an N vacancy near the interface of Si3N4 on the polar faces of Al0.25Ga0.75N (2.3 Å into the amorphous Si3N4 from interface 2, the N face, (000-1), of Al0.25Ga0.75N against Si3N4, at a site bonded to 3 Si) was studied in hybrid DFT (HSE06) (remark: one site in one model; a metastable level; the defect moves or rebonds away from this site; a nearby site is lower; a lower state of another sort isn't counted; not converged with the cell's size; this method missed its lab check; includes rebonding), where its vertical trap level above EV of Al0.25Ga0.75N, charge state +1 → +2 equals 0.47 eV and its ΔQ (+2/+1) equals 6.8 amu^½ Å.
a near-interface Ga dangling bond with three N back-bonds at SiO2 on both polar faces of Al0.25Ga0.75N (0.5 Å into the Al0.25Ga0.75N from interface 1, the metal face, (0001), of Al0.25Ga0.75N against SiO2) was studied in hybrid DFT (HSE06) (remark: one site in one model; this method failed its lab check on Si and SiC), where its vertical trap level above EV of Al0.25Ga0.75N, charge state 0 → -1 equals 4.27 eV, its Franck-Condon shift in the final state of the 0 → -1 charge transition equals 0.60 eV, its vertical trap level above EV of Al0.25Ga0.75N, charge state -1 → 0 equals 2.59 eV, its Franck-Condon shift in the final state of the -1 → 0 charge transition equals 1.08 eV and its ΔQ (0/-1) equals 3.6 amu^½ Å.